Calculated properties

crystal	symmetry	method	B/G	compressional wave velocity [km/s]	shear wave velocity [km/s]	mean sound speed [km/s]	θD [K]	minimum phonon thermal conductivity [W/(m K)]
Ag3Bi7S12	C2/m	r²SCAN	2.67	3.12	1.56	1.75	179	0.41